First-principles data

The Si-Sn pair (Si_Hf–Sn_Hf) in monoclinic HfO2 (charge 0, C1 symmetry, local vibrational mode: the 2nd highest of 3) was studied in r2SCAN (remark: may lie within the host's longitudinal optical band), where its mode kinetic energy fraction on O at 1.67 Å from the defect's Si equals 0.34, its mode kinetic energy fraction on O at 1.68 Å from the defect's Si equals 0.27, its kinetic energy distribution (KED) fraction for the Si atom in the defect equals 0.24 and its mode kinetic energy fraction on O at 1.65 Å from the defect's Si equals 0.04.
The reaction MoO2Br2 → MoO2Br* + Br* on bare cobalt(0001) (0.84 nm² cell) was studied in r2SCAN+rVV10 (remark: this method missed its lab check on barriers), where its TS energy relative to separated reactants equals -3.04 eV.
An unsupported Ø 0.81 nm nanowire with [111] axial orientation, made of RuAl (Pm-3m) (20 atoms per repeat, as Al10Ru10) was studied in r2SCAN (remark: magnetic here, unlike the bulk, perhaps spuriously; functionals differ widely on its moments; another spin state competes), where its maximum magnetic moment per atomic site equals 0.58 Bohr magnetons, its lowest site magnetic moment (largest moment taken as positive) equals -0.57 Bohr magnetons and its signed sum of atomic magnetic moments in the 20-atom cell equals 0.51 Bohr magnetons.
Nb at a substitutional site (Nb_Si) in Si (charge +1, Nb relaxed off the site, no free-carrier scattering) was studied in r2SCAN + T-matrix and Boltzmann transport (remark: this method missed its lab check on dopants that give free carriers), where its critical defect concentration for a 10% drop in κ_L at room temperature equals 2.9e+18 cm^-3 and its critical defect concentration for a 50% drop in κ_L at room temperature equals 5.2e+19 cm^-3.
Within ωB97M-V//ωB97X-D3(BJ), the bimolecular gas-phase exchange SiH2I2 + SiH3N(CH3)2 → SiHI2N(CH3)2 + SiH4 is found to have an Eckart tunnelling correction κ for the highest-energy TS at 100 °C of 1.1, an Eckart tunnelling correction κ for the highest-energy TS at 200 °C of 1, an Eckart tunnelling correction κ for the highest-energy TS at 300 °C of 1 and an Eckart tunnelling correction κ for the highest-energy TS at 400 °C of 1.
A Zn atom (bonded to 4 O; 2.45 Å from the defect) at interstitial H (charge +1; as a hydroxyl; nearest metals Zn at 2.5 Å, Zn at 2.5 Å, In at 2.6 Å, Zn at 2.7 Å and Ga at 3.1 Å) in am-InGaZnO4 was studied in HSE06 on r2SCAN geometries (remark: such values missed their lab check; a learned potential made the glass; includes a lasting rearrangement of the glass; the sign means little, as η is near 1), where its C_Q(⁶⁷Zn) equals 30.2 MHz.
Within RPBE//rev-vdW-DF2, the reaction HCOOH* → HCO* + OH* on Mo(110) precovered with 1.7 PhEt per nm² (1.75 nm² cell, PhEt: ethylbenzene) (remark: not checked against measurements; the search may have missed a lower arrangement of the layer) is found to have a ΔE of reaction with adsorbates at infinite separation of -1.25 eV.
CH3 on NiAl(110) with mixed Al/Ni termination (0.94 nm² cell) was studied in rev-vdW-DF2, where its surface work function at 9.6 adsorbates/nm² equals 4.11 eV, its layer-averaged Bader charge of the adsorbates at a surface density of 9.6 nm⁻² equals -0.58 e, its surface work function at 10.7 adsorbates/nm² equals 4.25 eV and its layer-averaged Bader charge of the adsorbates at a surface density of 10.7 nm⁻² equals -0.58 e.
Within PBE0-D3(BJ)//ωB97X-D3(BJ), gaseous IrI2 (name: iridium diiodide) (remark: not checked against measurements) is found to have an ionisation energy (vertical) of 8.85 eV and an EA_adiab of 3.16 eV.
Within PBE0-D3(BJ)//ωB97X-D3(BJ), gaseous Zn(SiH3)2 (name: bis(silyl)zinc) (remark: not checked against measurements) is found to have an ionisation energy (vertical) of 8.69 eV, an adiabatic IP of 8.17 eV, an EA_adiab of 0.50 eV and a vertical electron detachment energy of the anion of 1.14 eV.
An ordered monolayer of the alkyne C10H18 (R-C≡CH → RCC* + ½ H2, R = octyl) on (100) face of bare copper (4.51 molecules per nm², 2 per cell) was studied in BEEF-vdW on rev-vdW-DF2 geometries (remark: not checked against measurements), where its grafting energy per molecule from the vapour onto the ungrafted surface (favourable when negative) equals -0.98 eV and its bare-substrate work function equals 4.73 eV.
wurtzite GaN with hafnium substituted on 6.25% of cation sites and a compensating cation-vacancy concentration of 2.08% of cation sites (stress-free, one quasi-random Ga44Hf3N48 cell, uniform polarization reversal through the layered hexagonal structure) was studied in r2SCAN+rVV10 (remark: not checked against measurements), where its energy barrier for polarization reversal equals 381.3 meV per formula unit, its ΔE between final and initial polarization states, E_final − E_initial, with dopants kept on their original sites equals 2.1 meV per formula unit and its P_s along c (ΔP/2) equals 128.2 μC/cm2.